Computed values

According to N12, CsKNa2Cd4P4 (space group I4mm, No. 107) has a formation energy per atom of -0.21 eV per atom.